We ran PBEsol ΔSCF on r2SCAN+rVV10 geometries on a C atom (bonded to 3 H and C) of intact adsorbed acetic acid on clean Pt(111) surface (surface coverage 0.94 nm⁻²) (remark: not checked against measurements; the hole is probably overscreened in this small cell; a charge-transfer final state, so the main line may lie higher) and found that its C 1s CLS (reference: C bonded to 3 H and C in AcOH gas, adsorbate-free surface WF added) is -0.31 eV.